Simulation summary

orthorhombic PdSe2 (space group Pbca) by r2SCAN with spin–orbit coupling (remark: The undoped crystal's own electrons and holes change the coefficient by 10 μV/K or more up to 10²⁰ per cm³ at 300 K, up to 10²⁰ at 600 K and up to 10²⁰ at 900 K, and the second set's often at heavier doping and lower temperature too. Those values, of which some even have their sign reversed, hang on the overlap, and on giving electrons and holes the same relaxation time. r2SCAN can close a real gap. HSE06 gives these bands a gap of 0.57 eV) => intrinsic c-axis conductivity normalised by the relaxation time τ at 300 K 3.8 ×10¹⁸ per Ω m s, intrinsic c-axis conductivity normalised by the relaxation time τ at 600 K 9.2 ×10¹⁸ per Ω m s, intrinsic c-axis conductivity normalised by the relaxation time τ at 900 K 16 ×10¹⁸ per Ω m s
ZnInGeAs3 (space group Cm, No. 8) by r2SCAN with spin–orbit coupling (remark: The undoped crystal's own electrons and holes change the coefficient by 10 μV/K or more up to 10¹⁹ per cm³ at 300 K, up to 10¹⁹ at 600 K and up to 10²⁰ at 900 K, and the second set's often at heavier doping and lower temperature too. Those values, of which some even have their sign reversed, hang on the gap, and on giving electrons and holes the same relaxation time. r2SCAN usually makes a gap too narrow. HSE06 gives these bands a gap of 0.25 eV) => undoped electrical conductivity over relaxation time at 300 K 0.52 ×10¹⁸ per Ω m s, undoped electrical conductivity over relaxation time at 600 K 2.0 ×10¹⁸ per Ω m s, undoped electrical conductivity over relaxation time at 900 K 4.6 ×10¹⁸ per Ω m s
Sc2TeSe2 (space group Immm, No. 71) by HSE06 with spin–orbit coupling => undoped electrical conductivity over relaxation time at 600 K 6e-05 ×10¹⁸ per Ω m s, undoped electrical conductivity over relaxation time at 900 K 0.0050 ×10¹⁸ per Ω m s
AgCuO2 (space group C2/m) by HSE06 with spin–orbit coupling => undoped electrical conductivity over relaxation time along the best-conducting direction at 600 K 0.017 ×10¹⁸ per Ω m s, undoped electrical conductivity over relaxation time along the best-conducting direction at 900 K 0.43 ×10¹⁸ per Ω m s, relaxation-time-normalized conductivity at 600 K (undoped, second-highest principal value) 0.0070 ×10¹⁸ per Ω m s, relaxation-time-normalized conductivity at 900 K (undoped, second-highest principal value) 0.18 ×10¹⁸ per Ω m s, undoped σ/τ along the least conducting axis at 600 K 0.0024 ×10¹⁸ per Ω m s, undoped σ/τ along the least conducting axis at 900 K 0.053 ×10¹⁸ per Ω m s